Computed values

Q: What does DFT-PBEsol give for IrZn [P63/mmc] (remark: doubtful)?
A: The density of electronic states g(E) within roughly 0.2 eV on either side of the Fermi level is 0.643 states/eV per atom and the mean Fermi speed is 5.862 10⁵ m/s.

Task: estimate the PBE+D3(BJ) result for Ca3SiGe5 [R3] (-0.8% biaxial strain in the (0001) plane).
Answer: density of electronic states g(E) within roughly 0.2 eV on either side of the Fermi level 0.117 states/eV per atom, E$_{strained}$ − E$_{unstrained}$ 1.094 meV atom⁻¹ and average of the two in-plane principal stresses (tension taken as positive) -1.023 GPa

Q: What does PBE+D3 give for BaSiO$_2$S [P4/mmm] (remark: doubtful)?
A: The density of electronic states g(E) within roughly 0.2 eV on either side of the Fermi level is 0.141 states/eV per atom.

Task: estimate the optB88-vdW result for a freestanding sheet of TaCrSe$_4$ (-0.8% uniaxial strain along a shortest lattice vector).
Answer: density of electronic states g(E) within roughly 0.2 eV on either side of the Fermi level 0.341 states/eV per atom, spin polarisation near the Fermi level 4.95 % and largest local spin magnetic moment μ$_{spin}$ 2.505 μ_B

Task: estimate the DFT (LDA) result for B2 AlNi (-1.5% biaxial strain in the (111) plane).
Answer: density of electronic states g(E) within roughly 0.2 eV on either side of the Fermi level 0.388 states/eV per atom, mean Fermi speed 7.295 10⁵ m/s, E$_{strained}$ − E$_{unstrained}$ 6.874 meV atom⁻¹ and average of the two in-plane principal stresses (tension taken as positive) -6.731 GPa

Task: estimate the RPBE result for CuTi [P$\bar{6}$m2] (at 2.5 GPa).
Answer: density of electronic states g(E) within roughly 0.2 eV on either side of the Fermi level 1.204 states/eV per atom and mean Fermi speed 2.685 10⁵ m/s

Q: What does DFT-PBE give for InCd$_2$AsO$_2$ [I4/mmm]?
A: The density of electronic states g(E) within roughly 0.2 eV on either side of the Fermi level is 0.118 states/eV per atom.

Task: estimate the DFT-r2SCAN result for a freestanding sheet of VHfSSe$_3$.
Answer: density of electronic states g(E) within roughly 0.2 eV on either side of the Fermi level 0.258 states/eV per atom, spin polarisation near the Fermi level 61.91 % and largest local spin magnetic moment μ$_{spin}$ 1.448 μ_B

Q: What does DFT (LDA) give for ordered GaAs$_{0.2}$Sb$_{0.8}$ [P4/mmm]?
A: The density of electronic states g(E) within roughly 0.2 eV on either side of the Fermi level is 0.494 states/eV per atom.

Q: What does DFT-PBEsol give for WTaO$_4$ [Cmmm] (at 5 GPa)?
A: The density of electronic states g(E) within roughly 0.2 eV on either side of the Fermi level is 0.464 states/eV per atom.

Q: What does RPBE give for CrFePt2Cd2 [R3m] (remark: not the ground state)?
A: The density of electronic states g(E) within roughly 0.2 eV on either side of the Fermi level is 0.722 states/eV per atom, the spin polarisation near the Fermi level is -7.24 % and the largest local spin magnetic moment μ$_{spin}$ is 3.668 μ_B.

Task: estimate the DFT-r2SCAN result for ordered TiSi$_{0.5}$Ge$_{0.5}$ [Pmmm].
Answer: density of electronic states g(E) within roughly 0.2 eV on either side of the Fermi level 0.534 states/eV per atom

Q: What does DFT-PBE give for ordered TiTa$_{0.5}$Nb$_{0.5}$W$_2$ [P2/m] (+1.5% uniaxial strain along [100], other dimensions held)?
A: The density of electronic states g(E) within roughly 0.2 eV on either side of the Fermi level is 1.138 states/eV per atom.

Task: estimate the PBEsol+SOC result for LaB$_6$ [Pm$\bar{3}$m].
Answer: density of electronic states g(E) within roughly 0.2 eV on either side of the Fermi level 0.134 states/eV per atom

Task: estimate the DFT-PBE result for TlPr$_3$ [Pm$\bar{3}$m] (on the lattice of La3Tl) (remark: doubtful).
Answer: density of electronic states g(E) within roughly 0.2 eV on either side of the Fermi level 6.424 states/eV per atom

Task: estimate the PW91 result for NbRuSr$_2$O$_6$ [P4/mmm].
Answer: density of electronic states g(E) within roughly 0.2 eV on either side of the Fermi level 0.237 states/eV per atom and largest local spin magnetic moment μ$_{spin}$ 0.866 μ_B

Task: estimate the DFT-PBEsol result for TaVN$_2$ [P$\bar{3}$m1].
Answer: density of electronic states g(E) within roughly 0.2 eV on either side of the Fermi level 0.414 states/eV per atom and mean Fermi speed 2.912 10⁵ m/s

Q: What does DFT (LDA) give for VTi$_4$C$_2$N$_3$ [R3m]?
A: The density of electronic states g(E) within roughly 0.2 eV on either side of the Fermi level is 0.380 states/eV per atom.

Q: What does DFT-r2SCAN give for NbCrS$_4$ [P$\bar{6}$m2] (at 2 GPa) (remark: doubtful)?
A: The density of electronic states g(E) within roughly 0.2 eV on either side of the Fermi level is 0.455 states/eV per atom.

Task: estimate the DFT-PBEsol result for VC [P-6m2].
Answer: density of electronic states g(E) within roughly 0.2 eV on either side of the Fermi level 0.848 states/eV per atom, mean Fermi speed 2.584 10⁵ m/s, spin polarisation near the Fermi level -11.21 % and largest local spin magnetic moment μ$_{spin}$ 0.480 μ_B

Task: estimate the DFT-PBE result for Al$_3$Cu$_3$MoW [Pmm2] (+1.6% uniaxial strain along [100]).
Answer: density of electronic states g(E) within roughly 0.2 eV on either side of the Fermi level 0.513 states/eV per atom, E$_{strained}$ − E$_{unstrained}$ 0.963 meV atom⁻¹ and uniaxial stress σ (positive in tension) 1.476 GPa

Q: What does DFT-PBEsol give for NbSrPS$_6$ [P312] (on the lattice of SrNbSbS6) (remark: doubtful)?
A: The density of electronic states g(E) within roughly 0.2 eV on either side of the Fermi level is 0.197 states/eV per atom.

Q: What does SCAN give for inverse perovskite AlSc$_3$C (on the lattice of Sc3GaC) (remark: doubtful)?
A: The density of electronic states g(E) within roughly 0.2 eV on either side of the Fermi level is 0.131 states/eV per atom.

Q: What does DFT-r2SCAN give for AlB2-type VB$_2$?
A: The density of electronic states g(E) within roughly 0.2 eV on either side of the Fermi level is 0.381 states/eV per atom and the mean Fermi speed is 5.106 10⁵ m/s.

Q: What does RPBE give for NiPtMn$_2$ [Pmmm] (+1.5% biaxial strain in the (001) plane) (remark: doubtful)?
A: The density of electronic states g(E) within roughly 0.2 eV on either side of the Fermi level is 1.497 states/eV per atom, the mean Fermi speed is 1.938 10⁵ m/s, the E$_{strained}$ − E$_{unstrained}$ is 7.770 meV atom⁻¹ and the average of the two in-plane principal stresses (tension taken as positive) is 6.503 GPa.

Task: estimate the DFT (LDA) result for RuB2 [Pmmn] (-0.8% uniaxial strain along [100]).
Answer: density of electronic states g(E) within roughly 0.2 eV on either side of the Fermi level 0.206 states/eV per atom

Task: estimate the AM05 result for GaMn$_2$Si [Pmn2$_1$] (spins ferromagnetic).
Answer: density of electronic states g(E) within roughly 0.2 eV on either side of the Fermi level 0.809 states/eV per atom, spin polarisation near the Fermi level -28.76 % and largest local spin magnetic moment μ$_{spin}$ 2.267 μ_B

Q: What does DFT-PBEsol give for Sn$_2$AuSb$_2$ [P$\bar{3}$m1] (at 2 GPa)?
A: The density of electronic states g(E) within roughly 0.2 eV on either side of the Fermi level is 0.478 states/eV per atom.

Q: What does DFT-r2SCAN give for L11 CuPt [R-3m] (on the lattice of NiPt) (remark: doubtful)?
A: The density of electronic states g(E) within roughly 0.2 eV on either side of the Fermi level is 0.365 states/eV per atom.

Q: What does DFT-PBE give for Ta$_2$NbV$_2$C$_5$ [Cm] (+1.2% shear strain between [100] and [010])?
A: The density of electronic states g(E) within roughly 0.2 eV on either side of the Fermi level is 0.369 states/eV per atom, the E$_{strained}$ − E$_{unstrained}$ is 1.233 meV atom⁻¹ and the shear stress τ is 2.885 GPa.

Q: What does RPBE give for NbHfSi$_4$ [F222]?
A: The density of electronic states g(E) within roughly 0.2 eV on either side of the Fermi level is 0.232 states/eV per atom.

Q: What does DFT-PBEsol give for rocksalt LaSe?
A: The density of electronic states g(E) within roughly 0.2 eV on either side of the Fermi level is 0.594 states/eV per atom, the mean Fermi speed is 6.880 10⁵ m/s, the polycrystalline shear modulus in the Voigt-Reuss-Hill approximation is 34.67 GPa, the Young's modulus (Voigt–Reuss–Hill average) is 90.63 GPa, the elastic stiffness constant C$_{11}$ is 196.2 GPa and the elastic stiffness constant C$_{12}$ is 19.19 GPa.